Calculations on CaVO2 (R-3m) with r²SCAN+U yield an energy gain of noncollinear order over the lowest collinear state of 6.9 meV per magnetic atom, a stabilisation energy of non-collinear magnetic order at fixed crystal structure of 13.9 meV per magnetic atom, a noncoplanar energy gain ΔE vs. the lowest collinear or coplanar spin arrangement of 0.0 meV per magnetic atom, a stabilization energy of the most stable spin configuration found, collinear or not, relative to the trial's own configuration of 6.9 meV per magnetic atom, an angle between moments on the nearest non-collinearly aligned neighbours of 120 ° and a net moment per magnetic atom from an unconstrained noncollinear calculation of 0.00 μ_B.
With r²SCAN+rVV10, we obtain for Dy3SnSe2 (Immm) a K_0 of 75 GPa.
Calculations on cubic barium chloride (Fm-3m) with r²SCAN+rVV10 yield an E_form of -3.01 eV/atom. When BaCl2 (Pnma) is measured, the formation enthalpy is -860.1 kJ/mol (298.15 K).
With r²SCAN, we obtain for CaPtAl6 (P4/mmm) a crystallographic density D_x of 4.26 g/cc, an energy above the convex hull of competing phases of 20 meV per atom and a N(E_F) of 0.31 per eV per atom.
Calculations on rock-salt GaTe (Fm-3m) with Ziman's formula (on r²SCAN's electron-phonon coupling, with PBEsol's spin-orbit correction) yield a (1/ρ)(dρ/dT) of the phonon-limited resistivity at 300 K in r2SCAN with any SOC correction of 0.343 % per K.
With r²SCAN, we obtain for ScZnIn (P63mc) a volume per atom of 20.1 A^3/atom.
Calculations on Hf3GeC2 (P63/mmc) (start: PBEsol) with G₀W₀@PBEsol yield an electron lifetime at 2 eV (G0W0 on PBEsol) of 10.7 fs, an electron λ_inel (2 eV, G₀W₀ on PBEsol) of 5.1 nm, a quasihole lifetime at 2 eV from one-shot GW on top of PBEsol of 17.3 fs, a hole inelastic mean free path at 2 eV (G0W0 on top of PBEsol) of 5.69 nm and an electron λ_inel (5 eV, G₀W₀ on PBEsol) of 0.9 nm.
Calculations on ZnSiBi2 (101) (I-42d) with r²SCAN+rVV10 yield a surface energy γ of 0.65 J/m2.